Calculated properties

At the LAK on r²SCAN geometries level, a Ga atom (bonded to 4 O; 2.78 Å from the defect) at an O vacancy holding two H (charge +2; as one H on metal and a hydroxyl; the missing O was bonded to 1 Ga and 2 Zn; nearest metals Ga at 1.8 Å, Zn at 2.5 Å, Zn at 2.8 Å, In at 3.1 Å and Ga at 3.7 Å) in a-InGaZnO4 at a low density of 4.75 g/cm³ (remark: such values missed their lab check; a learned potential made the glass; the sign means little, as η is near 1) shows a NQCC C_Q for Ga-71 of -14.8 MHz.